DFT results

A (100) surface slab of FeAs2 (about 10 Å thick, with Sb for the outermost As) was studied in PBEsol, where its mean nearest-neighbor separation equals 2.343 angstrom, its thickness excluding van der Waals radii equals 10.44 angstrom and its nearest-neighbour separation between a substitutional atom and the host film equals 2.515 angstrom.